vdW-DF2 gives SiH2(NMe2)2 adsorbed on bare Co(0001) (coverage 1.19 per nm², reacted: split into SiC4H13N2 (on Co) and H (on Co), 1 Si-H bond opened) (remark: the same calculation in r2SCAN+rVV10 missed its lab check; other products may be lower) a reactive adsorption energy from the gas (negative if exothermic) of -1.21 eV.